La3TiAl2O9 (P-3m1) was studied in PBEsol (remark: doubtful: it includes the strain energy of another functional's geometry), where its mixing energy relative to LaAlO3 and LaTiO3 in the Pm-3m structure equals 32.62 meV per atom.